Computed values

According to vdW-DF3-opt1, Ga₃In₃PSb₅ in Cm (remark: doubtful: it includes the strain energy of another functional's geometry) has an E_form of -0.11 eV per atom.

According to r2SCAN+SOC, InZnLa₂ in P4/mmm has an E_form of -0.49 eV per atom.

According to SevenNet-l3i5 (machine-learned potential), Sc4AlInSi4 in P4/m has an E_form of -0.65 eV per atom.

At the MS2 level, a sheet of InGa2V3C3Ge3 (remark: doubtful: it includes the strain energy of another functional's geometry) shows an E_form of 0.33 eV per atom.